First-principles data

Q: What does GGA-PBEsol give for Al diffusion along the coincidence interface of Cu(111) with C-terminated 3C-SiC(-1-1-1) (coincidence-site match of 13:9 surface cells, θ = 13.9°, SiC strain -1.4%, -1.4%) (remark: the same calculation in r2SCAN missed its lab check; an idealized interface)?
A: The energy of the substitutional Al above the most stable state of Al there is 0.00 eV and the energy of the pair of substitutional Al and a vacancy on Cu sites above the most stable state of Al there is 0.44 eV.

Task: estimate the r²SCAN result for volume diffusion of aluminum in copper (remark: this method missed its lab check).
Answer: energy of the substitutional Al above the most stable state of Al there 0.00 eV and energy of the pair of substitutional Al and a vacancy on Cu sites above the most stable state of Al there 1.13 eV

Q: What does GGA-PBEsol give for Al diffusion along the coincidence interface of Cu(111) with Ta-terminated WC-type TaN(0001) (coincidence-site match of 4:3 surface cells, θ = 30°, TaN strain -0.6%, -0.6%) (remark: the same calculation in r2SCAN missed its lab check; an idealized interface)?
A: The energy of the substitutional Al above the most stable state of Al there is 0.00 eV, the energy of the pair of substitutional Al and a vacancy on Cu sites above the most stable state of Al there is 0.68 eV and the energy of the Al interstitial or interstitialcy above the most stable state of Al there is 0.91 eV.